Calculated properties

1. amorphous HfO2 film surface with an areal OH density of 6.7/nm², reaction [C2H2N3]* + HfCp(NMe2)3 → NMe2* + [C2H2N3]Hf(C5H5)(NMe2)2* (HfCp(NMe2)3 = (cyclopentadienyl)tris(dimethylamido)hafnium) at a full inhibitor layer of 1,2,4-triazole (bound by triazole + OH* → C2H2N3* + H2O; 4.2 per nm²), 1.19 nm² cell: rev-vdW-DF2//r²SCAN+rVV10 (remark: not checked against measurements; one patch of a glass that a learned potential made) reaction energy (from the separated reactants to the adsorbed products) -0.33 eV
2. clean Ru(0001), reaction [C8H17S]* + Ru(EtCp)2 → EtCp* + [C8H17S]Ru(EtCp) (Ru(EtCp)2 = bis(ethylcyclopentadienyl)ruthenium) at a full inhibitor layer of 1-octanethiol (bound by OctSH → C8H17S* + ½ H2; 5.7 per nm²), less one molecule per cell,, 1.57 nm² cell: r²SCAN+rVV10 (remark: not checked against measurements; the reference layer relaxed to a lower form) reaction energy (from the separated reactants to the adsorbed products) 1.42 eV, reaction energy (from the separated reactants to the separated products) 2.89 eV
3. clean Cu(111), reaction Ir(MeCp)(chd) → Ir(MeCp)* + chd* (Ir(MeCp)(chd) = (1,3-cyclohexadiene)(methylcyclopentadienyl)iridium), 0.88 nm² cell: RPBE//r²SCAN+rVV10 (remark: not checked against measurements) reaction energy (from the separated reactants to the adsorbed products) 0.74 eV
4. hydroxylated m-ZrO2(-111) slab carrying 4.5 bridging OH per nm², reaction O-H* + Ru(cymene)(chd) → O-Ru(cymene)(chd·H)* (Ru(cymene)(chd) = (1,3-cyclohexadiene)(p-cymene)ruthenium), 1.33 nm² cell: rev-vdW-DF2//r²SCAN+rVV10 (remark: not checked against measurements) reaction energy (from the separated reactants to the adsorbed products) 0.02 eV
5. W-terminated WC(0001), bare, reaction MoF6 → MoF4* + F* + F* (in which further bonds part too), 0.88 nm² cell: r²SCAN+rVV10 (remark: not checked against measurements; other bonds change too) reaction energy (from the separated reactants to the adsorbed products, with the surface annealed) -5.58 eV
6. Si-H/NH-terminated β-Si3N4(0001) (6.0 and 6.0 nm⁻², respectively), reaction N-H* + Hf(NMe2)4 → N-Hf(NMe2)3* + HNMe2 (Hf(NMe2)4 = tetrakis(dimethylamido)hafnium), 1.50 nm² cell: ωB97M-V//r²SCAN+rVV10 (remark: not checked against measurements; the gaseous product is hardly bound there) reaction energy (from the separated reactants to the adsorbed products) -0.26 eV
7. amorphous SiO2 film surface with an areal OH density of 4.1/nm², reaction O-[C10H23Si]* + HfCp(NMe2)3 → O-Hf(C5H5)(NMe2)2* + [C10H23Si]NMe2 (HfCp(NMe2)3 = (cyclopentadienyl)tris(dimethylamido)hafnium) at a full inhibitor layer of (dimethylamino)dimethyl(octyl)silane (bound by SiMe2(nOct)(NMe2) + H* → SiC10H23* + C2H7N; 2.8 per nm²), 1.45 nm² cell: r²SCAN+rVV10 (remark: not checked against measurements; a spectator ligand has slipped on or left its metal; one patch of a glass that a learned potential made; the slab has a lower form) reaction energy (from the separated reactants to the adsorbed products) 2.08 eV
8. a-Al2O3 (7.2 OH/nm²) bearing O-Co(CO)2* formed by O-H* + CpCo(CO)2 → O-Co(CO)2* + CpH, reaction Co(CO)2* + H2 → Co(CO)(H2)* + CO (with the co-reactant's H-H bond parted), 1.11 nm² cell: r²SCAN+rVV10 (remark: not checked against measurements; one patch of a glass that a learned potential made; the slab has a lower form) reaction energy (from the separated reactants to the separated products) 1.40 eV
9. Cu2O(100) with 5.6 bridging OH per nm² (a model of copper's native oxide), carrying the product of O-H* + MoF6 → O-MoF5* + HF, reaction MoF5* + H2 → MoHF4* + HF, 1.43 nm² cell: rev-vdW-DF2//r²SCAN+rVV10 (remark: not checked against measurements; the precursor's own reaction is doubtful) reaction energy (from the separated reactants to the adsorbed products) 1.06 eV
10. clean TiN(100) surface, reaction [C4H3S]* + Mo(CO)6 → [C4H3S]Mo(CO)5* + CO at a full inhibitor layer of thiophene (bound by thiophene → C4H3S* + ½ H2; 3.9 per nm²), less one molecule per cell,, 1.78 nm² cell: rev-vdW-DF2//r²SCAN+rVV10 (remark: not checked against measurements) reaction energy (from the separated reactants to the separated products) 0.69 eV
11. Si0.5Ge0.5(100)-(2×1), with one H on each dimer atom, reaction GeCl4 → GeCl3* + Cl* (opening one of the surface's Si-Ge bonds), 1.22 nm² cell: optB88-vdW//r²SCAN+rVV10 (remark: not checked against measurements; one random arrangement of the alloy; other bonds change too) reaction energy (from the separated reactants to the adsorbed products) 0.01 eV
12. native oxide of tungsten, modeled as amorphous WO3 with 4.1 OH per nm², reaction C4H10O3P* + H2O → BuPO3H2 + OH* at a full inhibitor layer of butylphosphonic acid (bound by BuPO3H2 + OH* → PC4H10O3* + H2O; 1.4 per nm²), 1.46 nm² cell: ωB97M-V//r²SCAN+rVV10 (remark: r2SCAN+rVV10 missed its lab check on layers' densities and losses; one patch of a glass that a learned potential made) reaction energy (from the separated reactants to the adsorbed products) -0.01 eV, reaction energy (from the separated reactants to the separated products) 1.24 eV, desorption energy of the gaseous product 1.25 eV
13. clean W(110), reaction Mo(PhEt)2 → C16H19Mo* + H* (by C-H scission; Mo(PhEt)2 = bis(ethylbenzene)molybdenum) at a full inhibitor layer of butanethiol (bound by BuSH → C4H9S* + ½ H2; 6.1 per nm²), less one molecule per cell,, 1.48 nm² cell: r²SCAN+rVV10 (remark: not checked against measurements; a structure isn't fully relaxed; the reference layer relaxed to a lower form) reaction energy (from the separated reactants to the adsorbed products) 0.71 eV
14. clean Rh(111), reaction C5H14NSi* → CH2* + C4H12NSi* at a full inhibitor layer of (dimethylamino)trimethylsilane (bound by SiMe3(NMe2) → SiC5H14N* + ½ H2; 2.0 per nm²), 0.99 nm² cell: RPBE//r²SCAN+rVV10 (remark: r2SCAN+rVV10 missed its lab check on layers' densities and losses; its electronic state is in doubt; r2SCAN+rVV10's magnetism here may be an artefact; the products may lie far above their lowest places) reaction energy (to the adsorbed products) -0.12 eV
15. H-terminated Si(110) (one H per top-layer Si atom), reaction Si-H* + RuCp2 → Si-Ru(C5H5)* + CpH (RuCp2 = bis(cyclopentadienyl)ruthenium), 1.25 nm² cell: r²SCAN+rVV10 (remark: not checked against measurements; other bonds change too) reaction energy (from the separated reactants to the separated products) 1.06 eV
16. Ge(100)-(2×1) with two H per dimer, one on each dimer atom, reaction Ge-H* + Ru(tmm)(CO)3 → Ge-Ru(CO)3(tmm·H)* (Ru(tmm)(CO)3 = tricarbonyl(trimethylenemethane)ruthenium), 1.28 nm² cell: optB88-vdW//r²SCAN+rVV10 (remark: not checked against measurements) reaction energy (from the separated reactants to the adsorbed products) -1.27 eV